DFT results

Within HSE06 (partly with r²SCAN force constants) + T-matrix and Boltzmann transport, Cr on C's site in 4H-SiC (P63mc) (4H polytype, quasi-cubic (k) C site, charge +1, 3 unpaired electrons, Cr relaxed off the site, like an interstitial beside a vacancy, no free-carrier scattering, 1e20 defects/cm³) (remark: the same calculation in r2SCAN missed its lab check on dopants that give free carriers; leaves out scattering by the defect's spin or reorientation; from a small supercell, whose images affect the defect strongly) is found to have a mean rate of pure mass-difference scattering of phonons by defects at 2 THz of 0.16 ns⁻¹, a mean rate of pure mass-difference scattering of phonons by defects at 3 THz of 0.93 ns⁻¹, a mean rate of pure mass-difference scattering of phonons by defects at 4 THz of 3.7 ns⁻¹, a mean rate of pure mass-difference scattering of phonons by defects at 6 THz of 44 ns⁻¹, a mean rate of pure mass-difference scattering of phonons by defects at 8 THz of 110 ns⁻¹ and a mean rate of pure mass-difference scattering of phonons by defects at 12 THz of 45 ns⁻¹.

Within HSE06 (partly with r²SCAN force constants) + T-matrix and Boltzmann transport, Mg on Al's site in α-Al2O3 (R-3c) (charge -1, no free-carrier scattering, 1e20 defects/cm³) (remark: the same calculation in r2SCAN missed its lab check on dopants that give free carriers) is found to have a mean rate of pure mass-difference scattering of phonons by defects at 2 THz of 0.00072 ns⁻¹, a mean rate of pure mass-difference scattering of phonons by defects at 3 THz of 0.0039 ns⁻¹, a mean rate of pure mass-difference scattering of phonons by defects at 4 THz of 0.014 ns⁻¹, a mean rate of pure mass-difference scattering of phonons by defects at 6 THz of 0.10 ns⁻¹, a mean rate of pure mass-difference scattering of phonons by defects at 8 THz of 0.62 ns⁻¹ and a mean rate of pure mass-difference scattering of phonons by defects at 12 THz of 1.1 ns⁻¹.

Within r²SCAN + T-matrix and Boltzmann transport, the point defect Er_Mg in periclase (magnesia) (q = +1, defect density 1×10²⁰ cm⁻³, without phonon-carrier scattering) (remark: this method missed its lab check on dopants that give free carriers) is found to have a mean rate of pure mass-difference scattering of phonons by defects at 2 THz of 6.8 ns⁻¹, a mean rate of pure mass-difference scattering of phonons by defects at 3 THz of 210 ns⁻¹, a mean rate of pure mass-difference scattering of phonons by defects at 4 THz of 290 ns⁻¹, a mean rate of pure mass-difference scattering of phonons by defects at 6 THz of 51 ns⁻¹, a mean rate of pure mass-difference scattering of phonons by defects at 8 THz of 27 ns⁻¹ and a mean rate of pure mass-difference scattering of phonons by defects at 12 THz of 22 ns⁻¹.

Within PBEsol (partly with r²SCAN force constants) + T-matrix and Boltzmann transport, the point defect W_C in diamond (carbon) (1×10^20 uncharged defects per cm³, each with 2 unpaired electrons) (remark: the same calculation in r2SCAN missed its lab check; leaves out scattering by the defect's spin or reorientation; from a small supercell, whose images affect the defect strongly) is found to have a mean rate of pure mass-difference scattering of phonons by defects at 4 THz of 30 ns⁻¹, a mean rate of pure mass-difference scattering of phonons by defects at 6 THz of 1500 ns⁻¹, a mean rate of pure mass-difference scattering of phonons by defects at 8 THz of 210 ns⁻¹, a mean rate of pure mass-difference scattering of phonons by defects at 12 THz of 71 ns⁻¹, a mean rate of pure mass-difference scattering of phonons by defects at 16 THz of 54 ns⁻¹ and a mean rate of pure mass-difference scattering of phonons by defects at 24 THz of 80 ns⁻¹.

Within HSE06 (partly with r²SCAN force constants) + T-matrix and Boltzmann transport, As on In's site in ZnInGaO4 (R3m) (ordered model, neutral, 1e20 defects/cm³) (remark: the same calculation in r2SCAN missed its lab check; the real, disordered material conducts heat much less well) is found to have a mean rate of pure mass-difference scattering of phonons by defects at 0.5 THz of 0.0017 ns⁻¹, a mean rate of pure mass-difference scattering of phonons by defects at 1 THz of 0.027 ns⁻¹, a mean rate of pure mass-difference scattering of phonons by defects at 1.5 THz of 0.14 ns⁻¹, a mean rate of pure mass-difference scattering of phonons by defects at 2 THz of 0.40 ns⁻¹, a mean rate of pure mass-difference scattering of phonons by defects at 3 THz of 11 ns⁻¹ and a mean rate of pure mass-difference scattering of phonons by defects at 4 THz of 8.2 ns⁻¹.

Mo on Ga's site in α-Ga2O3 (R-3c) (charge +3, no free-carrier scattering, 1e20 defects/cm³) was studied in PBEsol (partly with r²SCAN force constants) + T-matrix and Boltzmann transport (remark: the same calculation in r2SCAN missed its lab check on dopants that give free carriers; the change in the bonds probably reaches beyond the atoms calculated), where its mean rate of pure mass-difference scattering of phonons by defects at 1.5 THz equals 0.045 ns⁻¹, its mean rate of pure mass-difference scattering of phonons by defects at 2 THz equals 0.17 ns⁻¹, its mean rate of pure mass-difference scattering of phonons by defects at 3 THz equals 1.9 ns⁻¹, its mean rate of pure mass-difference scattering of phonons by defects at 4 THz equals 11 ns⁻¹, its mean rate of pure mass-difference scattering of phonons by defects at 6 THz equals 9.7 ns⁻¹ and its mean rate of pure mass-difference scattering of phonons by defects at 8 THz equals 9.7 ns⁻¹.

Within PBEsol (partly with r²SCAN force constants) + T-matrix and Boltzmann transport, Se on O's site in wurtzite ZnO (P63mc) (neutral, 1e20 defects/cm³) (remark: the same calculation in r2SCAN missed its lab check) is found to have a mean rate of pure mass-difference scattering of phonons by defects at 1.5 THz of 1.1 ns⁻¹, a mean rate of pure mass-difference scattering of phonons by defects at 2 THz of 4.5 ns⁻¹, a mean rate of pure mass-difference scattering of phonons by defects at 3 THz of 14 ns⁻¹ and a mean rate of pure mass-difference scattering of phonons by defects at 4 THz of 8.2 ns⁻¹.

Si on P's site in zinc-blende BP (F-43m) (charge -1, no free-carrier scattering, 1e20 defects/cm³) was studied in r²SCAN + T-matrix and Boltzmann transport (remark: this method missed its lab check on dopants that give free carriers; the change in the bonds probably reaches beyond the atoms calculated), where its mean rate of pure mass-difference scattering of phonons by defects at 1.5 THz equals 0.00030 ns⁻¹, its mean rate of pure mass-difference scattering of phonons by defects at 2 THz equals 0.00096 ns⁻¹, its mean rate of pure mass-difference scattering of phonons by defects at 3 THz equals 0.0052 ns⁻¹, its mean rate of pure mass-difference scattering of phonons by defects at 4 THz equals 0.018 ns⁻¹, its mean rate of pure mass-difference scattering of phonons by defects at 6 THz equals 0.14 ns⁻¹ and its mean rate of pure mass-difference scattering of phonons by defects at 8 THz equals 0.79 ns⁻¹.

B on Si's site in beta-Si3N4 (P63/m) (charge -1, no free-carrier scattering, 1e20 defects/cm³) was studied in r²SCAN + T-matrix and Boltzmann transport (remark: this method missed its lab check on dopants that give free carriers; this method makes the pure crystal's conductivity far too high), where its mean rate of pure mass-difference scattering of phonons by defects at 2 THz equals 0.047 ns⁻¹, its mean rate of pure mass-difference scattering of phonons by defects at 3 THz equals 0.30 ns⁻¹, its mean rate of pure mass-difference scattering of phonons by defects at 4 THz equals 0.72 ns⁻¹, its mean rate of pure mass-difference scattering of phonons by defects at 6 THz equals 3.8 ns⁻¹, its mean rate of pure mass-difference scattering of phonons by defects at 8 THz equals 13 ns⁻¹ and its mean rate of pure mass-difference scattering of phonons by defects at 12 THz equals 22 ns⁻¹.

Within PBEsol (partly with r²SCAN force constants) + T-matrix and Boltzmann transport, the point defect Ge_P in zinc blende gallium(III) phosphide (F-43m) (q = -1, defect density 1×10²⁰ cm⁻³, without phonon-carrier scattering) (remark: the same calculation in r2SCAN missed its lab check on dopants that give free carriers) is found to have a mean rate of pure mass-difference scattering of phonons by defects at 0.5 THz of 0.0040 ns⁻¹, a mean rate of pure mass-difference scattering of phonons by defects at 1 THz of 0.076 ns⁻¹, a mean rate of pure mass-difference scattering of phonons by defects at 1.5 THz of 0.54 ns⁻¹, a mean rate of pure mass-difference scattering of phonons by defects at 2 THz of 3.5 ns⁻¹ and a mean rate of pure mass-difference scattering of phonons by defects at 3 THz of 11 ns⁻¹.

Within r²SCAN + T-matrix and Boltzmann transport, the point defect C_Be in bromellite (beryllia) (q = +2, defect density 1×10²⁰ cm⁻³, without phonon-carrier scattering) (remark: this method missed its lab check on dopants that give free carriers) is found to have a mean rate of pure mass-difference scattering of phonons by defects at 3 THz of 0.0054 ns⁻¹, a mean rate of pure mass-difference scattering of phonons by defects at 4 THz of 0.018 ns⁻¹, a mean rate of pure mass-difference scattering of phonons by defects at 6 THz of 0.10 ns⁻¹, a mean rate of pure mass-difference scattering of phonons by defects at 8 THz of 0.40 ns⁻¹, a mean rate of pure mass-difference scattering of phonons by defects at 12 THz of 3.3 ns⁻¹ and a mean rate of pure mass-difference scattering of phonons by defects at 16 THz of 3.6 ns⁻¹.

Within HSE06 (partly with r²SCAN force constants) + T-matrix and Boltzmann transport, the point defect Co_Si in elemental silicon-I (q = +1, defect density 1×10²⁰ cm⁻³, without phonon-carrier scattering) (remark: the same calculation in r2SCAN missed its lab check on dopants that give free carriers; from a small supercell, whose images affect the defect strongly) is found to have a mean rate of pure mass-difference scattering of phonons by defects at 1 THz of 0.033 ns⁻¹, a mean rate of pure mass-difference scattering of phonons by defects at 1.5 THz of 0.19 ns⁻¹, a mean rate of pure mass-difference scattering of phonons by defects at 2 THz of 0.76 ns⁻¹, a mean rate of pure mass-difference scattering of phonons by defects at 3 THz of 11 ns⁻¹, a mean rate of pure mass-difference scattering of phonons by defects at 4 THz of 50 ns⁻¹ and a mean rate of pure mass-difference scattering of phonons by defects at 6 THz of 27 ns⁻¹.

Hf on B's site in BN (F-43m) (charge +1, no free-carrier scattering, 1e20 defects/cm³) was studied in HSE06 (partly with r²SCAN force constants) + T-matrix and Boltzmann transport (remark: the same calculation in r2SCAN missed its lab check on dopants that give free carriers; from a small supercell, whose images affect the defect strongly), where its mean rate of pure mass-difference scattering of phonons by defects at 3 THz equals 7.9 ns⁻¹, its mean rate of pure mass-difference scattering of phonons by defects at 4 THz equals 62 ns⁻¹, its mean rate of pure mass-difference scattering of phonons by defects at 6 THz equals 760 ns⁻¹, its mean rate of pure mass-difference scattering of phonons by defects at 8 THz equals 120 ns⁻¹, its mean rate of pure mass-difference scattering of phonons by defects at 12 THz equals 57 ns⁻¹ and its mean rate of pure mass-difference scattering of phonons by defects at 16 THz equals 56 ns⁻¹.

Within HSE06 (partly with r²SCAN force constants) + T-matrix and Boltzmann transport, the point defect Zr_Al in zinc blende aluminium phosphide (F-43m) (q = +1, defect density 1×10²⁰ cm⁻³, without phonon-carrier scattering) (remark: the same calculation in r2SCAN missed its lab check on dopants that give free carriers; from a small supercell, whose images affect the defect strongly) is found to have a mean rate of pure mass-difference scattering of phonons by defects at 1 THz of 0.22 ns⁻¹, a mean rate of pure mass-difference scattering of phonons by defects at 1.5 THz of 1.6 ns⁻¹, a mean rate of pure mass-difference scattering of phonons by defects at 2 THz of 8.6 ns⁻¹, a mean rate of pure mass-difference scattering of phonons by defects at 3 THz of 170 ns⁻¹, a mean rate of pure mass-difference scattering of phonons by defects at 4 THz of 72 ns⁻¹ and a mean rate of pure mass-difference scattering of phonons by defects at 6 THz of 47 ns⁻¹.

Within HSE06 (partly with r²SCAN force constants) + T-matrix and Boltzmann transport, the point defect Se_As in zinc blende indium(III) arsenide (q = +1, defect density 1×10²⁰ cm⁻³, without phonon-carrier scattering) (remark: the same calculation in r2SCAN missed its lab check on dopants that give free carriers) is found to have a mean rate of pure mass-difference scattering of phonons by defects at 0.5 THz of 6.9e-05 ns⁻¹, a mean rate of pure mass-difference scattering of phonons by defects at 1 THz of 0.0017 ns⁻¹, a mean rate of pure mass-difference scattering of phonons by defects at 1.5 THz of 0.024 ns⁻¹ and a mean rate of pure mass-difference scattering of phonons by defects at 2 THz of 0.028 ns⁻¹.

The point defect Be_B in c-boron monoarsenide (q = -1, defect density 1×10²⁰ cm⁻³, without phonon-carrier scattering) was studied in HSE06 (partly with r²SCAN force constants) + T-matrix and Boltzmann transport (remark: the same calculation in r2SCAN missed its lab check on dopants that give free carriers), where its mean rate of pure mass-difference scattering of phonons by defects at 1.5 THz equals 0.00012 ns⁻¹, its mean rate of pure mass-difference scattering of phonons by defects at 2 THz equals 0.00039 ns⁻¹, its mean rate of pure mass-difference scattering of phonons by defects at 3 THz equals 0.0022 ns⁻¹, its mean rate of pure mass-difference scattering of phonons by defects at 4 THz equals 0.0099 ns⁻¹, its mean rate of pure mass-difference scattering of phonons by defects at 6 THz equals 0.035 ns⁻¹ and its mean rate of pure mass-difference scattering of phonons by defects at 8 THz equals 0.0081 ns⁻¹.

Within HSE06 (partly with r²SCAN force constants) + T-matrix and Boltzmann transport, the point defect Mn_Al in wurtzite aluminium nitride (P63mc) (1×10^20 uncharged defects per cm³, each with 4 unpaired electrons) (remark: the same calculation in r2SCAN missed its lab check; leaves out scattering by the defect's spin or reorientation) is found to have a mean rate of pure mass-difference scattering of phonons by defects at 2 THz of 0.14 ns⁻¹, a mean rate of pure mass-difference scattering of phonons by defects at 3 THz of 0.83 ns⁻¹, a mean rate of pure mass-difference scattering of phonons by defects at 4 THz of 3.5 ns⁻¹, a mean rate of pure mass-difference scattering of phonons by defects at 6 THz of 51 ns⁻¹, a mean rate of pure mass-difference scattering of phonons by defects at 8 THz of 51 ns⁻¹ and a mean rate of pure mass-difference scattering of phonons by defects at 12 THz of 40 ns⁻¹.

The point defect Co_In in cubic indium(III) phosphide (F-43m) (charge state -1, 3 unpaired electrons, free-carrier scattering neglected, defect concentration 1 × 10²⁰ cm⁻³) was studied in HSE06 (partly with r²SCAN force constants) + T-matrix and Boltzmann transport (remark: the same calculation in r2SCAN missed its lab check on dopants that give free carriers; leaves out scattering by the defect's spin or reorientation), where its mean rate of pure mass-difference scattering of phonons by defects at 0.5 THz equals 0.011 ns⁻¹, its mean rate of pure mass-difference scattering of phonons by defects at 1 THz equals 0.20 ns⁻¹, its mean rate of pure mass-difference scattering of phonons by defects at 1.5 THz equals 1.5 ns⁻¹, its mean rate of pure mass-difference scattering of phonons by defects at 2 THz equals 8.9 ns⁻¹ and its mean rate of pure mass-difference scattering of phonons by defects at 3 THz equals 61 ns⁻¹.

The point defect Nb_Sn in rutile stannic oxide (P42/mnm) (q = +1, defect density 1×10²⁰ cm⁻³, without phonon-carrier scattering) was studied in r²SCAN + T-matrix and Boltzmann transport (remark: this method missed its lab check on dopants that give free carriers; the change in the bonds probably reaches beyond the atoms calculated), where its mean rate of pure mass-difference scattering of phonons by defects at 1.5 THz equals 0.039 ns⁻¹, its mean rate of pure mass-difference scattering of phonons by defects at 2 THz equals 0.14 ns⁻¹, its mean rate of pure mass-difference scattering of phonons by defects at 3 THz equals 1.1 ns⁻¹, its mean rate of pure mass-difference scattering of phonons by defects at 4 THz equals 6.9 ns⁻¹, its mean rate of pure mass-difference scattering of phonons by defects at 6 THz equals 9.6 ns⁻¹ and its mean rate of pure mass-difference scattering of phonons by defects at 8 THz equals 5.9 ns⁻¹.

Within r²SCAN + T-matrix and Boltzmann transport, the point defect Pd_Ge in zinc blende Ge0.5Si0.5 (F-43m) (ordered model, charge q = 0, n_def = 1×10²⁰ cm⁻³) (remark: this method missed its lab check; rough, as its electronic state depends on the k-points; the real, disordered material conducts heat much less well; rough, as an atom is too loosely held to be harmonic) is found to have a mean rate of pure mass-difference scattering of phonons by defects at 0.5 THz of 0.0021 ns⁻¹, a mean rate of pure mass-difference scattering of phonons by defects at 1 THz of 0.039 ns⁻¹, a mean rate of pure mass-difference scattering of phonons by defects at 1.5 THz of 0.26 ns⁻¹, a mean rate of pure mass-difference scattering of phonons by defects at 2 THz of 1.4 ns⁻¹, a mean rate of pure mass-difference scattering of phonons by defects at 3 THz of 19 ns⁻¹ and a mean rate of pure mass-difference scattering of phonons by defects at 4 THz of 12 ns⁻¹.

Within HSE06 (partly with r²SCAN force constants) + T-matrix and Boltzmann transport, the point defect W_Ga in wurtzite gallium(III) nitride (P63mc) (q = +3, defect density 1×10²⁰ cm⁻³, without phonon-carrier scattering) (remark: the same calculation in r2SCAN missed its lab check on dopants that give free carriers; from a small supercell, whose images affect the defect strongly) is found to have a mean rate of pure mass-difference scattering of phonons by defects at 1 THz of 0.13 ns⁻¹, a mean rate of pure mass-difference scattering of phonons by defects at 1.5 THz of 0.82 ns⁻¹, a mean rate of pure mass-difference scattering of phonons by defects at 2 THz of 3.6 ns⁻¹, a mean rate of pure mass-difference scattering of phonons by defects at 3 THz of 66 ns⁻¹, a mean rate of pure mass-difference scattering of phonons by defects at 4 THz of 90 ns⁻¹ and a mean rate of pure mass-difference scattering of phonons by defects at 6 THz of 33 ns⁻¹.

The point defect Mg_In in bixbyite indium sesquioxide (Ia-3) (In(C2) site, q = -1, without phonon-carrier scattering, n_def = 1e20 cm⁻³) was studied in r²SCAN + T-matrix and Boltzmann transport (remark: this method missed its lab check on dopants that give free carriers), where its mean rate of pure mass-difference scattering of phonons by defects at 0.5 THz equals 0.0095 ns⁻¹, its mean rate of pure mass-difference scattering of phonons by defects at 1 THz equals 0.14 ns⁻¹, its mean rate of pure mass-difference scattering of phonons by defects at 1.5 THz equals 0.67 ns⁻¹, its mean rate of pure mass-difference scattering of phonons by defects at 2 THz equals 2.0 ns⁻¹, its mean rate of pure mass-difference scattering of phonons by defects at 3 THz equals 9.3 ns⁻¹ and its mean rate of pure mass-difference scattering of phonons by defects at 4 THz equals 32 ns⁻¹.

The point defect O_As in ZB gallium(III) arsenide (q = +1, defect density 1×10²⁰ cm⁻³, without phonon-carrier scattering) was studied in r²SCAN + T-matrix and Boltzmann transport (remark: this method missed its lab check on dopants that give free carriers), where its mean rate of pure mass-difference scattering of phonons by defects at 0.5 THz equals 0.0076 ns⁻¹, its mean rate of pure mass-difference scattering of phonons by defects at 1 THz equals 0.13 ns⁻¹, its mean rate of pure mass-difference scattering of phonons by defects at 1.5 THz equals 0.75 ns⁻¹, its mean rate of pure mass-difference scattering of phonons by defects at 2 THz equals 4.0 ns⁻¹, its mean rate of pure mass-difference scattering of phonons by defects at 3 THz equals 19 ns⁻¹ and its mean rate of pure mass-difference scattering of phonons by defects at 4 THz equals 6.4 ns⁻¹.

Within HSE06 (partly with r²SCAN force constants) + T-matrix and Boltzmann transport, the point defect As_Zr in monoclinic zirconium oxide (P21/c) (q = -1, defect density 1×10²⁰ cm⁻³, without phonon-carrier scattering) (remark: the same calculation in r2SCAN missed its lab check on dopants that give free carriers; the host's anharmonic force constants fit less well than usual) is found to have a mean rate of pure mass-difference scattering of phonons by defects at 1.5 THz of 0.016 ns⁻¹, a mean rate of pure mass-difference scattering of phonons by defects at 2 THz of 0.051 ns⁻¹, a mean rate of pure mass-difference scattering of phonons by defects at 3 THz of 0.36 ns⁻¹, a mean rate of pure mass-difference scattering of phonons by defects at 4 THz of 1.4 ns⁻¹, a mean rate of pure mass-difference scattering of phonons by defects at 6 THz of 4.5 ns⁻¹ and a mean rate of pure mass-difference scattering of phonons by defects at 8 THz of 4.3 ns⁻¹.

Within HSE06 (partly with r²SCAN force constants) + T-matrix and Boltzmann transport, the point defect P_O in m-hafnium dioxide (threefold-coordinated O site, charge state +5, P relaxed off-site into an interstitial–vacancy-like configuration, free-carrier scattering neglected, defect concentration 1×10²⁰ cm⁻³) (remark: the same calculation in r2SCAN missed its lab check on dopants that give free carriers; the host's anharmonic force constants fit less well than usual) is found to have a mean rate of pure mass-difference scattering of phonons by defects at 1.5 THz of 0.0088 ns⁻¹, a mean rate of pure mass-difference scattering of phonons by defects at 2 THz of 0.028 ns⁻¹, a mean rate of pure mass-difference scattering of phonons by defects at 3 THz of 0.19 ns⁻¹, a mean rate of pure mass-difference scattering of phonons by defects at 4 THz of 1.9 ns⁻¹, a mean rate of pure mass-difference scattering of phonons by defects at 6 THz of 15 ns⁻¹ and a mean rate of pure mass-difference scattering of phonons by defects at 8 THz of 25 ns⁻¹.